Calculations on F occupying the oxygen site in amorphous 5:1:3 In-Ga-Zn oxide (O site, original bond lengths Ga–O 1.92 Å, Zn–O 2.14 Å, In–O 2.26 and 2.28 Å, E_F at the CBM, referenced to ½F2 and ½O2) with r²SCAN (remark: a learned potential made the glass; not checked against measurements; one site in one model; in a larger cell the conduction band may take its electrons) yield an E_f (q = -1) of 1.01 eV.